First-principles data

We ran r2SCAN on CuAl (P213) and found that its field gradient Vzz (Cu) is -1.27 ×10²¹ V/m², its field gradient's asymmetry (Cu) is 0.00, its quadrupole coupling size (Cu) is 6.76 MHz, its highest NQR line (Cu) is 3.38 MHz, its field gradient Vzz (Al) is -1.16 ×10²¹ V/m² and its field gradient's asymmetry (Al) is 0.00.

When AsHSrZn (P4/nmm) is calculated with r2SCAN, the field gradient Vzz (Sr) is 2.47 ×10²¹ V/m², the field gradient's asymmetry (Sr) is 0.00, the quadrupole coupling size (Sr) is 18.2 MHz, the highest NQR line (Sr) is 3.04 MHz, the field gradient Vzz (Zn) is -0.83 ×10²¹ V/m² and the field gradient's asymmetry (Zn) is 0.00.